formula; space group; method; result
Nb3In; Cmcm; DFT (r2SCAN); "EFG Vzz (In) -2.10 ×10²¹ V/m²; EFG asymmetry parameter η at the In site 0.35; In quadrupolar coupling magnitude 39.2 MHz; max. NQR freq. (In) 6.47 MHz"
pyrite-type SiAs2; -; DFT (r2SCAN); "EFG Vzz (Si) -0.10 ×10²¹ V/m²; EFG asymmetry parameter η at the Si site 0.00; EFG Vzz (As) 11.9 ×10²¹ V/m²; EFG asymmetry parameter η at the As site 0.00; As quadrupolar coupling magnitude 89.5 MHz; max. NQR freq. (As) 44.7 MHz"
Ba2Ag2Ga3; C2/m; DFT (r2SCAN); "EFG Vzz (Ba) 7.91 ×10²¹ V/m²; EFG asymmetry parameter η at the Ba site 0.70; Ba quadrupolar coupling magnitude 45.1 MHz; max. NQR freq. (Ba) 24.3 MHz; EFG Vzz (Ag) 12.3 ×10²¹ V/m²; EFG asymmetry parameter η at the Ag site 0.42"
CsK2Mn(PO4)2; C2/m; r2SCAN+U; "EFG Vzz (P) -2.94 ×10²¹ V/m²; EFG asymmetry parameter η at the P site 0.72"